DFT results

| Crystal | Space group | Theory | Calculated band gap E_g [eV] |
|---|---|---|---|
| hexagonal Y2Re3In | #194 | r²SCAN | 0.0 |
| Ga4GeS4 | Pa-3 | HSEsol | 2.9 |
| rhombohedral GaSiSe | #166 | HSE | 1.6 |
| orthorhombic SrSc2O4 | #63 | DD-RSH-CAM with spin-orbit coupling | 5.9 |